Calculated properties

Compound & Symmetry & Case & Method & Remark & Result \\
\hline
Ti2GeO6 & C222 & - & revPBE & doubtful & mean electron effective mass 1.64 electron masses \\
Ru2GeSi & P21 & (100) slab, 14.4 Å film & PET-OMat-S (machine-learned potential) & - & surface energy 1.79 J/m² \\
Al2GeSiO7 & Cm & (010) slab, 11.8 Å film & PBEsol & - & ionization potential 7.14 eV \\
Au & Fm-3m & - & PBEsol & doubtful & density of states within about 0.4 eV of the Fermi level 0.275 states/eV per atom \\
AuCu3-type ScIn3 & Pm-3m & (111) slab, 7.7 Å film & PBEsol & doubtful & density of states within about 0.2 eV of the Fermi level 0.675 states/eV per atom \\
GeBiSbTe4 & - & isolated sheet & r²SCAN & doubtful & electron affinity 4.56 eV \\
orthorhombic iron tetraboride & - & - & LDA & - & density of states within about 0.4 eV of the Fermi level 0.370 states/eV per atom \\
C15 HfW2 & - & titanium incorporated on the hafnium sublattice, 1 in 8 & PBEsol & - & density of states within about 0.4 eV of the Fermi level 0.452 states/eV per atom \\
TaMo3S6Se2 & Imm2 & - & GFN1-xTB (tight binding) & - & density of states within about 0.4 eV of the Fermi level 0.343 states/eV per atom \\
Sn3SiGe2C6 & Cm & - & PBE & - & hole mass (harmonic mean over directions) 0.322 m_e; shear modulus (Hill average) 107.8 GPa; Young's modulus (Hill average) 259.5 GPa; highest zone-centre vibration of the computed cell 747.5 cm⁻¹; energy of mixing from SnSiC2 and SnGeC2 in the R3m structure -3.499 meV/atom \\
GeSi7 & Pm & - & r²SCAN & - & lattice constant a 6.364 Å; lattice constant b 3.847 Å; lattice constant c 6.662 Å \\
Ga3AlN2P2 & Cm & neutral Ga vacancy (next to 2 N), 32-atom cell & r2SCAN+D3(BJ)-ATM & - & net spin moment of the cell 1 μB; largest spin moment on one atom 0.229 μB \\